According to rev-vdW-DF2, tin(IV) hydride (#139) has a theoretical bandgap energy of 0.00 eV.
According to r²SCAN+rVV10, ordered K₂Cd₀.₅Zn₀.₅S₂ (#23) has a theoretical bandgap energy of 2.94 eV.
At the r2SCAN meta-GGA level, GdCrB4 (Cmmm) shows a shear modulus G of 206 GPa and an elastic modulus (E) of 459 GPa.
According to r²SCANh, Ca2CuO2F2 (I4/mmm) has a maximum local magnetic moment of 0.60 Bohr magnetons and a net magnetization of 0.00 T.
According to DFT (PBE), BaSrEr2Se4S (Cmcm) has a volume per atom of 28.9 Å³ per atom.
At the r2SCAN meta-GGA level, CrTlSe₂ (#164) shows a volume per atom of 23.8 Å³ per atom.
At the r²SCAN+U level, CoVSiO5 (Cc) shows an enthalpy of formation of -2.39 eV per atom.
At the HSE06 hybrid DFT level, Sc₃C₂Cl (#164) shows a theoretical direct band gap of 1.29 eV.